Task: estimate the DFT-PBEsol result for PtCuAl [Imma] (in the unit cell of RuCuAl).
Answer: density of states within about 0.2 eV of the Fermi level 0.377 states/eV per atom

Q: What does rev-vdW-DF2 give for Ge$_2$Ga$_2$Te$_5$ [P$\bar{3}$m1]?
A: The volume is 27.0 Å³ per atom.